Computed values

DFT-r2SCAN gives Lu on Hf's site next to Ti on Hf's site in monoclinic HfO2 in P21/c (charge -1) (remark: such values missed their lab check, which had only other elements) an initial-state Hf 4f core-level shift ΔE_B with respect to the perfect crystal for the atom at 3.1 Å from the defect centre of -0.16 eV.
r²SCAN+rVV10 gives the band of the Al-C stretch of CH3 bonded to Al (mixed with the antisymmetric Al-O stretch of O bonded to two Al and C; one mode per cell) at the reacting site after the step O-SiMe3* + [AlMe2(OiPr)]2 → O-Al2Me3(OiPr)2* + SiMe4 (earlier: SiMe3(NMe2) binds at O-H and loses NMe2 as HNMe2) on α-cristobalite SiO2(101) with 4.9 single silanols per nm² (1.6 nm² cell) (remark: such values missed their lab check in r2SCAN+rVV10; the product may have lower forms; less sure, as it couples to atoms that were held) a harmonic frequency of 709 cm^-1 and a harmonic band position after H → D exchange of 666 cm^-1.